[rev-vdW-DF2] W(110) with O at the transition state for inward diffusion, 5.3 O/nm² (3/cell), weakest-bound adatom, surface ↔ subsurface (≤ 2.15 Å deep), most stable site of each, rest on the surface (remark: the saddle leads to a state with another adatom moved): vibrational frequency of O in the fixed host (lower of two modes across the path) = 557 cm⁻¹, vibrational frequency of O in the fixed host (higher of two modes across the path) = 622 cm⁻¹